Task: estimate the PBEsol result for Pb substituting for Li (next to 1 As, 3 Li and 2 Sb) in Cs2Li4AsSb (Pmm2) (1 in 16) (remark: doubtful).
Answer: substitution energy 1.4 eV

Task: estimate the PBEsol result for P at the S position (P_S) (site 1 of 3) in HfSnS3Se (Imm2) (1 in 12).
Answer: substitution energy 2.3 eV

Task: estimate the LDA result for Si at the Ge position (Si_Ge) in TiCoGe (Pnma) (1 in 8) (remark: doubtful: it includes the strain energy of another functional's geometry).
Answer: substitution energy -0.7 eV

Q: What does rMS-RPBEl give for Co at the Ni position (Co_Ni) (site 2 of 2) in TiNi4Al5 (P4/mmm) (1 in 16) (remark: doubtful: it includes the strain energy of another functional's geometry)?
A: The substitution energy is 0.3 eV.

Q: What does r2SCAN give for a Re substitutional on Sn in α-PbO2-type tin dioxide (Pbcn) (on 1 of 8 sublattice sites) (remark: doubtful)?
A: The substitution energy is 1.5 eV.

Task: estimate the r2SCAN result for Si at the N position (Si_N) (next to 2 Sc and 3 Y) in YSc2N3 (Cmcm) (1 in 18).
Answer: substitution energy 6.5 eV

Task: estimate the r2SCAN result for Ga substituting for Al in MnAlSi (P4/nmm) (1 in 8).
Answer: substitution energy 0.4 eV

Q: What does PBEsol give for Ga at the Mn position (Ga_Mn) in a sheet of VMn3Te8 (1 in 9)?
A: The substitution energy is 0.4 eV.

Q: What does AM05 give for Fe substituting for Ru in VRu2Ga (Fm-3m) (1 in 16) (remark: doubtful: it includes the strain energy of another functional's geometry)?
A: The substitution energy is 0.4 eV.

Q: What does r²SCAN+rVV10 give for Sn at the Ga position (Sn_Ga) (4-fold site) in KGa3 (F222) (1 in 18) (remark: doubtful: it includes the strain energy of another functional's geometry)?
A: The substitution energy is 0.7 eV.

Task: estimate the PBEsol result for substitutional B on the Zn site (site 2 of 3) in ZnCdSSe (Pmm2) (substitution level 1/6).
Answer: substitution energy 2.8 eV

Q: What does LDA give for Bi at the As position (Bi_As) in BaPtAs2O8 (C2/m) (1 in 6) (remark: doubtful: it includes the strain energy of another functional's geometry)?
A: The substitution energy is 2.6 eV.

Q: What does LDA give for Zr at the W position (Zr_W) (site 2 of 3) in W3MoCrN5 (P3m1) (1 in 12) (remark: doubtful: it includes the strain energy of another functional's geometry)?
A: The substitution energy is -3.5 eV.

Task: estimate the PBEsol result for Mn at the Ta position (Mn_Ta) in TaPd (P4/nmm) (1 in 16).
Answer: substitution energy 1.0 eV

Q: What does PBEsol give for Bi substituting for Cd in cinnabar-type CdTe (P3121) (1 in 12) (remark: doubtful)?
A: The substitution energy is 0.8 eV.

Q: What does r2SCAN give for Ag at the Cu position (Ag_Cu) in Hf6PdCu (C2/m) (1 in 4)?
A: The substitution energy is 0.3 eV.

Task: estimate the HSE06 result for Bi at the Sc position (Bi_Sc) (12-fold site) in Sc3AsTe (P21/m) (1 in 18).
Answer: substitution energy 0.5 eV

Q: What does PBEsol give for B at the O position (B_O) in Ti6O (C2/m) (1 in 4)?
A: The substitution energy is 5.9 eV.

Q: What does r²SCAN+SOC give for Br at the Se position (Br_Se) (site 6 of 6) in WMo3Se6Te2 (Cm) (1 in 12) (remark: doubtful: it includes the strain energy of another functional's geometry)?
A: The substitution energy is 1.2 eV.

Q: What does PBEsol give for Pb at the Al position (Pb_Al) (11-fold site) in delta-Pd2Al3 (1 in 27)?
A: The substitution energy is 1.6 eV.

Task: estimate the HSE06 result for Nb at the Cu position (Nb_Cu) in CaCuO2 (P4/mmm) (1 in 8).
Answer: substitution energy -3.9 eV

Task: estimate the vdW-DF-C09 result for Ti at the Sb position (Ti_Sb) in tetradymite-type Sb2SeTe2 (R-3m) (1 in 14) (remark: doubtful: it includes the strain energy of another functional's geometry).
Answer: substitution energy -1.3 eV

Q: What does r²SCAN+rVV10 give for Cu at the Ni position (Cu_Ni) in Ru3IrNiAl5 (P4mm) (1 in 4)?
A: The substitution energy is 0.5 eV.

Q: What does PBEsol give for Li at the Pd position (Li_Pd) in BaPdAg2Ga4 (R-3m) (1 in 4)?
A: The substitution energy is 0.5 eV.